DFT results

Formula, Symmetry, Case, Method, Remark, E_form [eV/atom]
C22I14, "C2/m, monoclinic", -, r2SCAN+rVV10, -, 0.36
IrHfLiSi, "F-43m, cubic", -, GGA-PBEsol, -, -0.84
Zn2SnSiP4, I-4, -, HSE06, -, -0.32
Al3Co2Mo, "P4/mmm, tetragonal", -, mBEEF, -, -0.49
SiZrGe2O8, "P-42m, tetragonal", -, GGA-PBEsol, -, -2.31
C2H6Mg, "P2_1/c, monoclinic", -, r2SCAN+D3(BJ), -, -0.16
Rh4YSi6, "I-42m, tetragonal", -, rSCAN, doubtful: it includes the strain energy of another functional's geometry, -0.72
Mo6Ta5Nb, "Immm, orthorhombic", -, BEEF-vdW, doubtful: it includes the strain energy of another functional's geometry, -0.18
ZnAu2SiS4, "I-4, tetragonal", -, LDA, doubtful: it includes the strain energy of another functional's geometry, -0.43
InLaCl6, "C2/c, monoclinic", -, MACE-MPA-0+D3(BJ) (machine-learned potential), -, -1.94
Co3Fe, "P4/mmm, tetragonal", -, RPA@PBEsol, doubtful: it includes the strain energy of another functional's geometry, -0.03
Y3MnAl3Si2, P-62m, -, AM05, doubtful: it includes the strain energy of another functional's geometry, -0.62
TiTa2Se4, C2/m, -, r²SCAN, -, -1.02
Zn4SiGeO8, "C2/m, monoclinic", -, r²SCAN, -, -1.95
W5Ag3, Cmm2, -, RPA@r2SCAN, -, 0.40
AlHf5C2, "P-6m2, hexagonal", -, LDA, doubtful: it includes the strain energy of another functional's geometry, -0.61
Mn5B6, Cmmm, spins ferromagnetic, HSE06, doubtful, -0.11
Sn3Se2Te4, "P-3m1, trigonal", -, HSE06+D3(BJ), doubtful: it includes the strain energy of another functional's geometry, -0.12
GaCd2LiSe4, "I-42m, tetragonal", -, r²SCAN, -, -0.91
Co2Ta2GeSi, "Pmc2_1, orthorhombic", -, vdW-DF2, -, -0.32
Ga3AlMg4Ba4, "I4mm, tetragonal", -, PET-OMat-S (machine-learned potential), -, -0.27
HfZr7C4N, R3m, -, GGA-PBEsol, -, -0.97
AgNb2, "Fmmm, orthorhombic", -, GGA-PBEsol, -, 0.07
HfAg2BaTeS2Se, "P1, triclinic", -, LDA, doubtful: it includes the strain energy of another functional's geometry, -1.00
MgZn2HgSe4, I-4, -, GGA-PBEsol, -, -0.69
SnAg, "Pm-3m, cubic", -, LDA, -, 0.10
AgCaTeBr, "R-3m, rhombohedral", -, LDA, doubtful: it includes the strain energy of another functional's geometry, -1.31
Al2CoFe, "P4/mmm, tetragonal", -, LDA, doubtful: it includes the strain energy of another functional's geometry, -0.55
AgAuTl2Te8, P-1, -, PET-MAD-S 1.6 (machine-learned potential), -, -0.05
Pb2Sn2Se3Te, P4mm, -, LAK, doubtful: it includes the strain energy of another functional's geometry, -0.41
Pt7CoSi2, "I4/mmm, tetragonal", -, SCAN, doubtful: the cell isn't fully relaxed, -0.61
NbMg2O3, "P-3m1, trigonal", -, r²SCAN, -, -2.65